formula, space group, method, result
InAu6Cu5, "P2/m, monoclinic", r2SCAN, ΔEf -0.07 eV atom⁻¹
Co2RbSbCl8, "R-3, rhombohedral", r2SCAN+U+rVV10, average Bader volume of Rb 29.4 Å³; average Bader volume of Co 12.9 Å³; average Bader volume of Sb 18.5 Å³; average Bader volume of Cl 30.3 Å³
C15H13N5O, P-1, r2SCAN+rVV10 shifted to the HSE06 gap, zero-frequency electronic refractive index 1.75; optical dielectric constant 3.06; n at 589 nm 1.78; long-wavelength Δn 0.136; birefringence (λ = 589 nm) 0.151; Abbe number (νd) 32
PaK5F9, "Cmc2_1, orthorhombic", r2SCAN, magnetization M 0.07 μ_B/atom
Ga2CrMo5, "P-4m2, tetragonal", r2SCAN, real relative permittivity (n² − k²) at 633 nm 2.5; ε″(633 nm) 36
NiGe3P4, "I-42m, tetragonal", r2SCAN, elastic modulus c11 149 GPa; elastic modulus c12 63.1 GPa; elastic modulus c13 64.3 GPa; elastic modulus c33 150 GPa; elastic modulus c44 74.8 GPa; elastic modulus c66 73.0 GPa
C8H10Br2N6Zn, "P-1, triclinic", r2SCAN+rVV10, effective mass of holes at an angle of 4° to [1−10] 3.7 m_0; effective mass of holes at an angle of 9° to [110] 9.0 m_0; hole band mass in a direction inclined at 7° to [001] 28 m_0
Ru4La3P4, "Immm, orthorhombic", r2SCAN, shear modulus 57.2 GPa; E-modulus 151 GPa; Poisson's ratio 0.32; theoretical density 7.67 g cm⁻³; K 138 GPa; universal elastic anisotropy (AU) 0.23